* SnAg<sub>3</sub>Te<sub>3</sub>(11-20) slab (space group R-3, No. 148): r²SCAN+rVV10 surface formation energy 0.41 J m⁻²
* AlGdO<sub>3</sub> perovskite(120) slab (space group Pnma, No. 62): r²SCAN surface formation energy 1.73 J m⁻²
* Al<sub>12</sub>Sc<sub>11</sub>PrN<sub>24</sub>(13-1) slab (space group Pm, No. 6): r²SCAN surface formation energy 1.63 J m⁻²
* BiIn28Ga3O48 (space group P-1), (111) surface: r²SCAN surface formation energy 0.99 J m⁻²
* BiY<sub>3</sub>S<sub>6</sub>(10-1) slab (space group P2<sub>1</sub>/m, No. 11): r²SCAN surface formation energy 0.52 J m⁻²
* Pt<sub>6</sub>Fe<sub>5</sub>Ge(123) slab (space group Immm, No. 71): r²SCAN surface formation energy 1.60 J m⁻²
* (012) CsTmSiS4 surface (space group No. 19): r²SCAN surface formation energy 0.27 J m⁻²
* Fe2TiGa (space group Fm-3m), (111) surface: r²SCAN surface formation energy 1.91 J m⁻²
* GeSbTe2Se (space group Cmc21), (011) surface: r²SCAN+rVV10 surface formation energy 0.33 J m⁻²
* Hg<sub>3</sub>Cs<sub>2</sub>Se<sub>4</sub>(001) slab (space group Ibam, No. 72): r²SCAN+rVV10 surface formation energy 0.34 J m⁻²
* Pt<sub>4</sub>Sr<sub>2</sub>Si<sub>2</sub>As(116) slab (space group I-4m2, No. 119): r²SCAN surface formation energy 1.00 J m⁻²
* Mn<sub>3</sub>TaHf<sub>2</sub>(10-11) slab (space group P6<sub>3</sub>/mmc, No. 194): r²SCAN+rVV10 surface formation energy 2.60 J m⁻²